Computed values

Task: estimate the DFT-PBEsol result for a (10-10) slab of hexagonal Zr3Rh2AuAl3 (P-62m) (film thickness 18.8 Å).
Answer: workfunction 3.97 eV

Q: What does DFT (LDA) give for a (001) thin film of Au2Ag3Zn6 (thickness: approx. 10 Å, indexing: ordered cell)?
A: The workfunction is 4.86 eV.

Q: What does DFT-PBEsol give for a (100) slab of tetragonal V8Mo (I4/mmm) (film thickness 8.9 Å)?
A: The workfunction is 3.86 eV.

Q: What does r²SCAN+rVV10 give for a (100) slab of tetragonal TiNi5Cu2 (I4/mmm) (film thickness 9.0 Å)?
A: The workfunction is 4.71 eV.

Q: What does DFT-PBEsol give for the (11-20) surface of ZrNb2CrC4 (R3m) (4.7 Å film)?
A: The workfunction is 3.98 eV.

Task: estimate the DFT-PBEsol result for a (110) slab of tetragonal MgIn2Ga (I-4m2) (film thickness 8.8 Å).
Answer: workfunction 4.09 eV

Q: What does DFT (LDA) give for a (11-20) slab of trigonal Ti3VC2Sb2 (P3m1) (film thickness 4.8 Å)?
A: The workfunction is 4.34 eV.

Task: estimate the r²SCAN+rVV10 result for a (10-10) slab of hexagonal TaWCo4 (P6_3mc) (film thickness 8.1 Å).
Answer: workfunction 4.52 eV

Q: What does r²SCAN+D3(BJ) give for a two-dimensional structure of rhombohedral Bi3S4 (R-3m) (1 layer thick) (remark: doubtful)?
A: The workfunction is 4.80 eV.

Task: estimate the DFT (r2SCAN) result for a (110) slab of monoclinic W4B3 (C2/m) (film thickness 11.8 Å).
Answer: workfunction 3.96 eV

Task: estimate the DFT (r2SCAN) result for a (100) slab of orthorhombic CoGe (Pnma) (film thickness 10.7 Å).
Answer: workfunction 4.84 eV

Task: estimate the TM result for a (100) thin film of Au8Ag3 (~13 Å slab cut parallel to {510} of the cubic parent structure, with Hg occupying the outermost Au sites).
Answer: workfunction 4.57 eV